DFT results

reaction cyclo[CCHCHCHCHCH]* → cyclo[CCCHCHCHCH]* + H* on Si-terminated hexagonal MoSi2(10-11) by RPBE//rev-vdW-DF2 (remark: not checked against measurements) => ΔEr (each adsorbed species calculated separately) 0.31 eV
clean Ru(0001), reaction Ru(EtCp)(dmpd) → C14H19Ru* + H* (by C-H scission; Ru(EtCp)(dmpd) = (2,4-dimethylpentadienyl)(ethylcyclopentadienyl)ruthenium) at a full inhibitor layer of bis(dimethylamino)dimethylsilane (bound by SiMe2(NMe2)2 → SiC6H17N2* + ½ H2; 1.9 per nm²), less one molecule per cell,, A = 1.57 nm² per cell by r2SCAN+rVV10 (remark: not checked against measurements) => E(adsorbed products) − E(separated reactants) -1.81 eV
*CH2CH2CHC → *CHCH2CHC + *H over Rh(211) by optB88-vdW//rev-vdW-DF2 (remark: not checked against measurements) => ΔEr (each adsorbed species calculated separately) -0.12 eV
a-SiO2 with an OH site density of 4.1 sites/nm², reaction [C2H3O2]* + Ru(EtCp)2 → EtCp* + [C2H3O2]Ru(EtCp) (Ru(EtCp)2 = bis(ethylcyclopentadienyl)ruthenium) at a full inhibitor layer of acetic acid (bound by AcOH + OH* → C2H3O2* + H2O; 3.4 per nm²), less one molecule per cell,, A = 1.45 nm² per cell by HSE06-D3(BJ)//r2SCAN+rVV10 (remark: not checked against measurements; one patch of a glass that a learned potential made; the slab has a lower form) => E(adsorbed products) − E(separated reactants) 1.65 eV, reaction energy between isolated reactants and isolated products 2.84 eV
CHCHCHCHCHCH2CHC(a) → CHCHCHCHCHCHCHC(a) + H(a) on the Al-terminated (001) face of θ-CuAl2 by optB88-vdW//rev-vdW-DF2 (remark: not checked against measurements) => ΔEr (each adsorbed species calculated separately) 0.12 eV
otherwise H-covered Si(001)-2×1, calculated in a cell of four dimers, reaction Cl* + H* → HCl(g) (recombinative desorption) at neighbouring atoms of two dimers in one row (Si-Cl and Si-H), 1.18 nm² cell by HSE06-D3(BJ)//r2SCAN+rVV10 with a ωB97M-V cluster correction (remark: not checked against measurements) => ΔEr to the adsorbed product state, prior to desorption 3.17 eV
the reaction CoCp(CO)2* + H* → Co(CO)2* + CpH* on Al/Co-terminated CoAl(110) by optB88-vdW//rev-vdW-DF2 (remark: this method puts whole depositions too far uphill; the program warned about an electronic state) => ΔEr (each adsorbed species calculated separately) 0.25 eV
SnO2 in non-crystalline form, reaction Sn-O + HF → Sn-F + H-O of one molecule with one Sn-O bond, single reaction site picked for a low TS: breaking bond 2.05 Å, first shell of attacked Sn 5 O, first shell of leaving O 3 Sn, angles to the bond at leaving atom 106° and 126° by r2SCAN on r2SCAN+rVV10 geometries (remark: the same calculation in r2SCAN+rVV10 missed its lab check on reaction energies; a learned potential made the glass; other bonds change too; the search is unsure in glasses with a metal; the molecule falls apart with no barrier; the attacked bond doesn't fully break) => net reaction energy E_rxn (reference: molecule in vacuum and empty glass matrix, negative values favorable) -0.95 eV
the reaction SiH2OC(CH3)(CHC(CH3)(O))* → acac* + SiH2* on Cu(111), acac: acetylacetonate by optB88-vdW//rev-vdW-DF2 (remark: not checked against measurements) => ΔEr (each adsorbed species calculated separately) 0.76 eV
reaction Ti(N(CH3)2)2(NH2)(Cp)* → Ti(N(CH3)2)(NH2)(Cp)* + N(CH3)2* on N/Ti-terminated TiN(100) by RPBE//rev-vdW-DF2 (remark: this method puts whole depositions too far uphill) => ΔEr (each adsorbed species calculated separately) -1.01 eV
*CH3O → *HCHO + *H over Mo(321) by RPBE//rev-vdW-DF2 (remark: not checked against measurements) => ΔEr (each adsorbed species calculated separately) 0.10 eV
the reaction RuCl2(CO)3* + SiH3* → RuCl(CO)3* + SiH3Cl* on Ru/Si-terminated CsCl-type RuSi(110) by RPBE//rev-vdW-DF2 (remark: this method puts whole depositions too far uphill) => ΔEr (each adsorbed species calculated separately) -0.72 eV